r2SCAN run on melt-quenched amorphous InGaZnO4 (quench rate 270 K/ps), Ga atom (bonded to 4 O; 3.97 Å from the defect) (the lower in coupling of 2 such) at interstitial H (charge -1; as H on metal; nearest metals Zn at 1.6 Å, In at 1.8 Å, Ga at 2.5 Å, Zn at 3.0 Å and In at 3.2 Å) (remark: such values missed their lab check; a learned potential made the glass; usually not the lowest form at this charge) finished: nuclear quadrupole coupling constant C_Q of ⁷¹Ga = -16.9 MHz, asymmetry η_Q of the quadrupole coupling tensor = 0.61